crystal & space group & case & theory & remark & result & measured \\
\hline
zinc-blende BP & F-43m & (110) surface, 4.8 Å film & HSE & doubtful: the step to a band edge, which was taken from another method's bands, may not hold here & electron affinity 5.88 eV & - \\
Cd3ZnSe3Te & P3m1, No. 156 & substitutional Cl on the Te site (ClTe), site fraction 1/4 & MACE-MPA-0 (machine-learned potential) & - & substitution energy E_sub -0.15 eV & - \\
Lu-Ir-Cu-Zn compound Lu4IrCuZn2 & R-3m, No. 166 & - & SevenNet-l3i5 (machine-learned potential) & - & Hill-averaged shear modulus GH 25.15 GPa; modulus of elasticity (Hill average) 68.57 GPa; elastic stiffness coefficient c11 117.4 GPa; elastic stiffness coefficient c12 63.85 GPa; elastic stiffness coefficient c13 66.64 GPa; elastic stiffness coefficient c33 123.7 GPa & - \\
ScAlTa2O8 (scandium aluminum tantalum oxide) & Imm2, No. 44 & substitutional F on the O site (FO) (site 1 of 4), site fraction 1/24 & GGA-PBE & - & lattice parameter along the a axis 6.710 Å; b 6.644 Å; unit-cell parameter c 6.162 Å; average distance from the dopant site to its 3 nearest neighbors 2.184 Å; lattice volume change on a per-atom basis 0.550 % & - \\
ordered AlSe0.5S0.5 & P-6m2, No. 187 & substitutional As on the S site (AsS), site fraction 1/18 & PBE+D3(BJ) & - & net μ_spin per cell 1 Bohr magnetons; largest single-site spin moment (m_max) 0.139 Bohr magnetons & - \\
HfTe2 (hafnium telluride) & P-3m1, No. 164 & sheet, thickness 1 layer & r²SCAN & doubtful: it includes the strain energy of another functional's geometry & E_f -0.96 eV per atom & - \\
NaC (sodium carbide) & I41/acd, No. 142 & (1 1 0) face, 4.8 Å slab & GGA-PBEsol & - & surface energy γ 0.41 J m⁻² & - \\
InGa2P3 & I-4m2 & Si substituting for In, 1 in 5 & GGA-PBEsol & - & computed maximum bandgap in the neighbourhood of the Fermi energy 1.322 eV; computed HOMO-LUMO gap 0.000 eV & - \\
GeCSi10 & P1, No. 1 & - & r²SCAN & - & lattice parameter along the a axis 3.753 Å; b 7.491 Å; unit-cell parameter c 8.367 Å & - \\
ZrN (zirconium nitride) & P63/mmc, No. 194 & (10-10) face, 5.5 Å slab & GGA-PBE & - & work function Φ 3.46 eV & ZrN (Fm-3m): work function = 3.9 eV \\
IrMoO5 (iridium molybdenum oxide) & Amm2, No. 38 & (0 1 0) face, 9.9 Å slab & r²SCAN & - & work function Φ 5.34 eV & - \\
Al5InTe3Se3 & - & sheet & GGA-PBEsol & doubtful & electron affinity 3.65 eV & - \\